Computed values

Q: What does MACE-MPA-0 (machine-learned potential) give for monoclinic Mn2Co2Al7 (C2/m) (+2% equibiaxial strain in (001), other strain components zero)?
A: The strain energy per atom is 8.712 meV/atom and the mean in-plane stress (negative in compression) is 4.909 GPa.

Q: What does PET-OMat-S (machine-learned potential) give for trigonal FeCoSi (P3m1) (biaxial ε∥ = -1%, (11-20) plane)?
A: The strain energy per atom is 2.500 meV/atom and the mean in-plane stress (negative in compression) is -3.729 GPa.